Computed values

We ran r2SCAN+rVV10 on Cu2As in P4/nmm and found that its density of states N(E) averaged over approximately E_F ± 0.4 eV is 0.314 states/eV per atom.